Calculated properties

An O atom (bonded to 1 In, 1 Ga and 1 Zn; 2.95 Å from the defect) at interstitial H (charge -1; as H on metal; nearest metals Zn at 1.6 Å, Zn at 1.8 Å, Ga at 2.8 Å, Ga at 3.0 Å and In at 3.1 Å) in amorphous InGaZnO4 (cooled at 3 K/ps) was studied in LAK on r²SCAN geometries (remark: such values missed their lab check; a learned potential made the glass; usually not the lowest form at this charge), where its quadrupole coupling C_Q of ¹⁷O equals 2.99 MHz.